Computed values

HSE06 hybrid DFT predicts that tetragonal MgNb₂Ni₃ in P4/mmm (remark: without LO-TO splitting) has a top zone-centre optical mode of 284 cm-1.

PET-OMat-S (machine-learned potential) predicts that orthorhombic Ti₂Mo₂CN₃ in Imm2 (remark: without LO-TO splitting) has a top zone-centre optical mode of 672 cm-1.